monoclinic NaO₈V₃ in P2₁/m, #11 / r²SCAN+rVV10 / ΔEf -2.55 eV per atom